Computed values

rev-vdW-DF2 run on clean Si(100)-p(2×2) with buckled dimers, band of the N-C stretch of CH3 bonded to N (mixed with the rock of CH3 bonded to N; N-C stretch of CH2 bonded to C and N; the higher in wavenumber of 2 such; one mode per cell) at the reacting site after the step Hf(NEtMe)4 → Hf(NEtMe)3* + NEtMe*, A_cell = 1.2 nm² (remark: not checked against measurements; the product may have lower forms) finished: surface-normal component of the infrared intensity per cell = 5.6 km/mol
r2SCAN+rVV10 run on dried amorphous SiO2, with strained, exposed Si and 1.4 free OH per nm², band of the antisymmetric deformation of CH3 bonded to Si (6 modes per cell) at the reacting site after the step O-H* + SiMe3(NMe2) → O-SiMe3* + HNMe2, 1.5 nm² cell (remark: not checked against measurements; one small patch, and a learned potential made the glass; the product may have lower forms) finished: surface-normal component of the infrared intensity per cell = 5.6 km/mol